Computed values

[r²SCAN] LaMgSn (space group Pnma): number of 5d electrons per lanthanum atom in filled states = 2.4, lanthanum 5d band centre (filled states only, Fermi level at zero) = -1.82 eV, number of 4f electrons per lanthanum atom in filled states = 0.1, lanthanum 4f band centre (filled states only, Fermi level at zero) = -1.49 eV, number of 5s electrons per tin atom in filled states = 1.5, tin 5s band centre (filled states only, Fermi level at zero) = -7.65 eV